When a Si atom (bonded to 4 O at 1.56 to 1.76 Å; 0.0 Å from the defect's centre; 4.3 Å into the amorphous SiO2 from the interface at the Si face (0001) of 4H-SiC) at a Si dangling bond (backed by three O) (charge +1; 4.3 Å into the amorphous SiO2 from the interface at the Si face (0001) of 4H-SiC) in a stack of SiO₂ on the (0001) and (000-1) surfaces of 4H-SiC is calculated with PBEsol ΔSCF on HSE06 geometries (remark: atoms' shifts narrowly missed their lab check; one small model of the interface; the frozen core made Si's shifts 12% too large in test molecules; includes this model's interface dipole), the EB(Si 2p) − ⟨EB⟩(Si 2p inside defect-free 4H-SiC) is 3.93 eV, the Si 2p ΔBE (initial-state part, ref. mean BE inside 4H-SiC without the defect) is 2.44 eV and the screening contribution to the Si 2p binding-energy shift, referenced to the average peak position inside the 4H-SiC without the defect is 1.49 eV. We ran r2SCAN ΔSCF on HSE06 geometries on a Si atom (bonded to 3 O at 1.60 to 1.64 Å and 1 Si at 2.42 Å; 1.2 Å from the defect's centre; 1.8 Å into the amorphous SiO2 from the interface) at an O vacancy (charge 0; 0.6 Å into the amorphous SiO2 from the interface) in a stack of SiO₂ layer on the (110) surface of silicon (remark: atoms' shifts narrowly missed their lab check; one small model of the interface; the frozen core made Si's shifts 12% too large in test molecules; includes this model's interface dipole) and found that its ΔBE(Si 2p) vs. the interior mean of defect-free Si is 2.68 eV. When a substitutional Ge impurity complexed with an interstitial C atom in c-silicon (charge 0, atom: Si with 1 C at 1.80 Å, 2 Si at 2.32 Å and 1 Ge at 2.50 Å, 1.8 Å from the defect) is calculated with PBEsol ΔSCF on r2SCAN geometries (remark: such values missed their lab check; one k-point can split like atoms by about 0.3 eV; the frozen core may make Si's shifts 10 to 20% too large), the Si 2p core-electron binding energy shift (ΔCEBE) relative to the pristine lattice is 0.19 eV. When a Si atom (bonded to 1 H at 1.48 Å, 2 O at 1.60 to 1.63 Å and 1 Ge at 2.38 Å; 1.1 Å into the amorphous SiO2 from the interface) in a stack of SiO2 on Ge(001) is calculated with r2SCAN ΔSCF on HSE06 geometries (remark: atoms' shifts narrowly missed their lab check; one small model of the interface; the frozen core made Si's shifts 12% too large in test molecules), the Si 2p core-level shift with respect to the mean binding energy in the a-SiO₂ interior is -1.86 eV. When a substitutional Si impurity at the Hf site complexed with the O self-interstitial in baddeleyite-type hafnium oxide (charge 0, on the O site with 4 Hf at 2.14 to 2.25 Å, atom: Si with 5 O at 1.68 to 1.83 Å, part of the defect) is calculated with PBEsol ΔSCF on r2SCAN geometries (remark: such values missed their lab check; the frozen core may make Si's shifts 10 to 20% too large), the Si 2p binding energy minus that of silicon substituting for hafnium in charge state 0 is 0.03 eV. When a Si atom (bonded to 3 N at 1.68 to 1.72 Å and 1 Si at 2.33 Å; 4.0 Å from the defect's centre; 2.3 Å into the amorphous Si3N4 from the interface at the N face (000-1) of GaN) at an N vacancy (charge -1; 5.5 Å into the amorphous Si3N4 from the interface at the Ga face (0001) of GaN) in a stack of Si3N4 on the polar faces of GaN is calculated with HSE06 ΔSCF (remark: atoms' shifts narrowly missed their lab check; one small model of the interface; includes a wider rearrangement of the stack; atoms move off their sites; a bond of the stack has broken; the frozen core made Si's shifts 12% too large in test molecules), the defect-induced shift in the Si 2p binding energy of the same atom is -1.52 eV. When a Si atom (bonded to 4 O at 1.62 to 1.64 Å; 5.3 Å into the amorphous SiO2 from the interface) in a stack of orthorhombic HfO2(100) on amorphous SiO2 is calculated with PBEsol ΔSCF on HSE06 geometries (remark: atoms' shifts narrowly missed their lab check; one small model of the interface; the frozen core made Si's shifts 12% too large in test molecules), the Si 2p core-level shift with respect to the mean binding energy in the a-SiO₂ interior is 0.11 eV, the initial-state (IS) term of the Si 2p core-level shift (CLS) with the mean line inside the amorphous SiO₂ taken as zero is 0.16 eV and the core-hole screening contribution to the Si 2p shift with respect to the average line in the interior of the amorphous SiO₂ is -0.05 eV. We ran r2SCAN ΔSCF on a substitutional Hf impurity at the Si site complexed with the O self-interstitial in α-quartz silica (charge -2, atom: Si with 5 O at 1.68 to 1.75 Å, 1.4 Å from the defect) (remark: such values missed their lab check; the frozen core may make Si's shifts 10 to 20% too large) and found that its Si 2p core-electron binding energy shift (ΔCEBE) relative to the pristine lattice is -2.51 eV, its initial-state component of the silicon 2p XPS chemical shift, referenced to the defect-free host is -2.17 eV and its screening contribution to the Si 2p binding-energy shift with respect to the pristine crystal is -0.34 eV.